crystal, symmetry, case, functional, remark, result
Ag4AuSn, No. 5, -3.6% uniaxial strain along [001], r²SCAN+SOC, -, DOS near E_F (about ±0.2 eV) 0.272 states/eV per atom; uniaxial stress σ (positive in tension) -2.406 GPa
HfTaF6, No. 225, -, LDA+U, "doubtful: a missing or small moment may come from starting with too little spin, or none", DOS near E_F (about ±0.2 eV) 1.028 states/eV per atom
ScRh2PtB, No. 123, on the lattice of ScRh2NiB, PBEsol, -, DOS near E_F (about ±0.2 eV) 0.079 states/eV per atom
Ru3Al5, P-6m2, -, optB86b-vdW, doubtful, DOS near E_F (about ±0.2 eV) 0.497 states/eV per atom
Mg2ScSn, No. 123, at 4 GPa, BEEF-vdW, -, DOS near E_F (about ±0.2 eV) 0.372 states/eV per atom; mean Fermi speed 6.360 10⁵ m/s
NiSi2, Pnnm, on the lattice of PtSi2, HSE06, -, DOS near E_F (about ±0.2 eV) 0.286 states/eV per atom
Au3Cu5, Cmmm, +2.4% biaxial strain in the (001) plane, LDA, -, DOS near E_F (about ±0.2 eV) 0.247 states/eV per atom; E_strained − E_unstrained 5.843 meV per atom; mean biaxial stress (tension positive) 2.643 GPa
SrAl, No. 166, -, HSE06, -, DOS near E_F (about ±0.2 eV) 0.396 states/eV per atom; mean Fermi speed 4.046 10⁵ m/s
TiSTe, No. 187, -, rVV10, -, DOS near E_F (about ±0.2 eV) 0.809 states/eV per atom; spin polarization near the Fermi level 21.61 %; maximum local spin moment 0.141 μ_B
ZrAl2, No. 191, -, rMS-RPBEl, -, DOS near E_F (about ±0.2 eV) 0.403 states/eV per atom
Ta2WNi, No. 123, -, vdW-DF3-opt1, -, DOS near E_F (about ±0.2 eV) 0.938 states/eV per atom; mean Fermi speed 3.256 10⁵ m/s
Hf3Te2, I4/mmm, -0.75% biaxial strain in the (001) plane, HSE06+D3(BJ), -, DOS near E_F (about ±0.2 eV) 0.302 states/eV per atom; E_strained − E_unstrained 2.221 meV per atom; mean biaxial stress (tension positive) -2.041 GPa